Calculated properties

With harmonic transition-state theory on optB88-vdW//rev-vdW-DF2, we obtain for the reaction O2* → 2 O* on Ru(10-15) precovered with 8.9 O per nm² (1.35 nm² cell) (remark: the same calculation in rev-vdW-DF2 missed its lab check on clean surfaces' barriers; the layer rearranges into a higher form than its reference, and a lower one may exist; the search may have missed a lower arrangement of the layer) a log10(k1/s⁻¹), forward step, T = 200 °C of 9.4, a log10(k1/s⁻¹), forward step, T = 300 °C of 10.0, a log10(k1/s⁻¹), forward step, T = 400 °C of 10.5 and a log10(k_rev/s⁻¹) at 300 °C, per site at unit coverages of -6.6.

Calculations on the reaction Mo(C6H6)(CO)3* → Mo(CO)3* + C6H6* on Mo(110) with harmonic transition-state theory on optB88-vdW//rev-vdW-DF2 (remark: the same calculation in rev-vdW-DF2 missed its lab check on barriers; it probably has a faster way to split; only an estimate, as no saddle converged) yield a log10(k1/s⁻¹), forward step, T = 200 °C of 3.6, a log10(k1/s⁻¹), forward step, T = 300 °C of 5.4, a log10(k1/s⁻¹), forward step, T = 400 °C of 6.7, a log10(k_rev/s⁻¹) at 300 °C, per site at unit coverages of -1.7 and a log10 of the reaction probability per incident gas molecule at 300 °C of 0.0.

Calculations on the reaction Zn(C2H5)(acac)* → Zn(C2H5)* + acac* on Rh(111) (acac: acetylacetonate) with harmonic transition-state theory on optB88-vdW//rev-vdW-DF2 (remark: the same calculation in rev-vdW-DF2 missed its lab check on barriers) yield a log10(k1/s⁻¹), forward step, T = 200 °C of 11.1, a log10(k1/s⁻¹), forward step, T = 300 °C of 11.5, a log10(k1/s⁻¹), forward step, T = 400 °C of 11.7, a log10(k_rev/s⁻¹) at 300 °C, per site at unit coverages of 11.2 and a log10 of the reaction probability per incident gas molecule at 300 °C of 0.0.

With harmonic transition-state theory on rev-vdW-DF2, we obtain for HI* + * → H* + I* on Si-terminated tetragonal MoSi2(112), with * a surface site (remark: this method missed its lab check on barriers) a log10(k1/s⁻¹), forward step, T = 200 °C of 12.0, a log10(k1/s⁻¹), forward step, T = 300 °C of 12.0, a log10(k1/s⁻¹), forward step, T = 400 °C of 12.0, a log10(k_rev/s⁻¹) at 300 °C, per site at unit coverages of -2.5 and a log10 of the reaction probability per incident gas molecule at 300 °C of -0.3.